Simulation summary

compound  space group  case  theory  result
rhombohedral CaNiF$_{6}$ (calcium nickel fluoride)  R$\bar{3}$  -  r²SCAN  absorption edge at α = 10 μm⁻¹ 2.899 eV; k (589 nm) 0.002; refractive index at 193 nm 0.051; k (193 nm) 0.454
AlSCl  R3m  +1.6% uniaxial strain along [11-20], other dimensions held  DD-r2SCANH  absorption edge at α = 10 μm⁻¹ 7.423 eV; R at 589 nm 8.936 %; refractive index at 589 nm 1.853; k (589 nm) 0.000; refractive index at 193 nm 2.270; k (193 nm) 0.008